Simulation summary

[HSE06 hybrid DFT] HfZr2VN4 in Pmmm, on the lattice of HfZr2TiN4: calculated band gap = 0.00 eV
[r2SCAN meta-GGA] Ga4In2PSb5 in P3m1, biaxial ε_∥ = +2.4%, (11-20) plane: lattice constant a = 4.426 Å, lattice constant c = 21.96 Å, density = 5.217 g/cm³, mean distance to the nearest neighbour = 2.651 Å, shortest distance from Sb to its first shell of neighbours = 2.678 Å, longest distance from Sb to its first shell of neighbours = 2.866 Å
[HSE06 hybrid DFT] MgCd3SSe3 in R3m, -1% biaxial strain in the (0001) plane: lowest optical phonon at the zone centre (negative if imaginary) = 30.37 cm⁻¹
[HSE06 hybrid DFT] MnCo3Ga4 in P4/mmm, +3% uniaxial strain along [001]: calculated band gap = 0.00 eV
[PBEsol+SOC] inverse Heusler CoSiTi2, with the lattice vectors of Ti2CoGa: density of states within about 0.2 eV of the Fermi level = 0.365 states/eV per atom, largest spin moment on one atom = 1.366 μB, largest orbital moment on one atom, in size = 0.004 μB
[evGW0@r²SCAN] AuLaO2S in P21: calculated smallest direct gap = 3.239 eV
[DFT (PBEsol)] AlCr4 in C2/m (remark: doubtful: it relaxed to a cell whose proportions differ from the given one's by over 8%): calculated band gap = 0.00 eV
[PET-OMAD-S (machine-learned potential)] ZnHfSb in P4/nmm: highest zone-centre vibration of the computed cell = 192.8 cm⁻¹
[HSE06 hybrid DFT] Sc2RuIr in P4/mmm, on the lattice of Sc2RuNi: calculated band gap = 0.00 eV
[PET-MAD-S 1.6+D3(BJ) (machine-learned potential)] Ga3PAs2 in I-4m2, +2.4% biaxial strain in the (001) plane, other dimensions held: energy relative to the unstrained cell = 11.73 meV/atom, mean in-plane stress, positive in tension = 3.451 GPa
[OFR2] AlO6Sr2Zr in Fm-3m, with the lattice vectors of Sr2TiAlO6: density of states within about 0.2 eV of the Fermi level = 0.431 states/eV per atom
[HSE12s] HgMn3Te4 in P1, -3% [010] uniaxial strain: volume = 33.3 Å³ per atom
[r²SCAN-L] CuPdZn in I4mm: density of states within about 0.2 eV of the Fermi level = 0.353 states/eV per atom, mean Fermi velocity = 7.264 10⁵ m/s
[r2SCAN meta-GGA] NiAs-type ScTe, +2% strain along [1-100], no Poisson relaxation: lowest optical phonon at the zone centre (negative if imaginary) = 115.6 cm⁻¹
[r2SCAN meta-GGA] AgCd2GaTe4 in I-42m (remark: without LO-TO splitting): top optical phonon = 194 cm⁻¹
[DFT-LDA] CaRhSi3 in I4mm: volume = 16.6 Å³ per atom
[r2SCAN meta-GGA] BiGa2Sb in P-4m2: bulk modulus = 47 GPa
[HISS] Sc2Te in I4/mmm, biaxial ε_∥ = +1.5%, (001) plane: volume = 22.8 Å³ per atom
[r2SCAN meta-GGA] Sc2AlN in P63/mmc: density of states within about 0.2 eV of the Fermi level = 0.519 states/eV per atom
[DFT (PBEsol)] PbHg3S2Te2 in Amm2 (remark: doubtful): mean electronic relative permittivity = 14.74, long-wavelength refractive index (mean over directions) = 3.839
[PET-OMat-S (machine-learned potential)] AcNa2Te4Y in P2/m: shear modulus (Hill average) = 14.81 GPa, Young's modulus (Hill average) = 37.43 GPa, highest zone-centre vibration of the computed cell = 161.4 cm⁻¹, Poisson's ratio (Hill average) = 0.264, longitudinal speed of sound in a polycrystal = 2.981 km/s, transverse speed of sound in a polycrystal = 1.689 km/s
[HSE06 hybrid DFT] AlSb in F-43m, [110], [001] shear strain component = +0.75%: calculated band gap = 1.73 eV [lab value: unstrained AlSb (F-43m): band gap = 1.63 eV (300 K, bulk)]
[PET-OMAD-S (machine-learned potential)] Ge9C in R3m, -1.6% uniaxial strain along [0001]: volume = 20.3 Å³ per atom
[DFT (PBEsol)] AgInLaSr in F-43m: volume = 29.0 Å³ per atom